First-principles data

amorphous InGaZnO4 of low density (5.53 g/cm³), In atom (bonded to 5 O; 3.20 Å from the defect) at interstitial H (charge -1; as H on metal; nearest metals Ga at 1.6 Å, Zn at 2.0 Å, Ga at 2.6 Å, Zn at 3.1 Å and In at 3.2 Å) | r²SCAN (remark: such values missed their lab check, which had only other elements; a learned potential made the glass; usually not the lowest form at this charge) | quadrupole coupling C_Q of ¹¹⁵In -214 MHz | field-gradient asymmetry η 0.48